First-principles data

compound & space group & case & functional & result \\
\hline
Lu3Mn3Ga2Si & P-62m, #189 & (0001)-oriented surface & r²SCAN & γ_surf 1.7 J/m^2 \\
tavorite-type LiCr(PO4)F & - & - & r²SCAN+rVV10 & bulk modulus 101 GPa \\
Cu2GeTeSe2 & Cmc21 & - & r²SCAN+rVV10 & total magnetic moment per atom 0.0 μ_B/atom \\
Zn2OS & I-42d, #122 & (102)-oriented surface & r²SCAN & γ_surf 0.7 J/m^2 \\